First-principles data

Task: estimate the r2SCAN on r2SCAN+rVV10 geometries result for an M-phase (P21/c) Hf₀.₅Zr₀.₅O₂ (111) film with 5 layers of metal ions and vacuum on both sides (plane-by-plane Hf/Zr ordering, uncovered surfaces) (remark: not checked against measurements).
Answer: surface energy γ (mean of both faces) 1.41 J/m^2, energy measured from that of the bulk P21/c monoclinic structure 431.2 meV per cation and absolute value of the vacuum-level discontinuity across the film 0.01 eV

When Pb (Fm-3m) is measured, the mean surface energy is 0.56 J/m² (generally measured just below the melting point).
Task: estimate the RPBE on rescaled PBEsol geometries result for the (111) surface plane of Pb (No. 225) (assuming the surface does not reconstruct) (remark: not checked against measurements).
Answer: surface energy γ 0.21 J/m^2

Task: estimate the optB88-vdW//rev-vdW-DF2 result for the (10-12) surface of VSi2 (P6222) (outer planes as cut: Si/VSi/V/VSi at depths of 0.0/0.4/0.8/1.2 Å) (remark: not checked against measurements).
Answer: surface energy γ (at mid-range chemical potentials) 2.57 J/m^2

Q: What does rev-vdW-DF2 give for the (11-21) surface of Ni2Al3 (P-3m1) (outer planes as cut: Al/Ni/Al/Ni at depths of 0.0/0.4/0.7/0.9 Å, axes: 4.0 × 4.0 × 4.9 Å) (remark: not checked against measurements)?
A: The surface energy γ is 2.17 J/m^2.